Computed values

The recoil ejection of Hf from the surface of hydroxylated monoclinic HfO2(-111), with 2.3 terminal OH, 2.3 bridging OH and 2.3 H2O per nm² (kick along the outward normal to the Hf atom, which has 6 Hf-O bonds to the surface and lies 2.31 Å below the highest atom, 1.31 nm² cell at 0 K) was studied in r2SCAN molecular dynamics (remark: not checked against measurements; may be off, as the trajectory didn't conserve energy well), where its kinetic energy left in the outward centre-of-mass motion of HfO(OH)2 once free of the surface, estimated for a recoil of 20.85 eV equals 0.61 eV.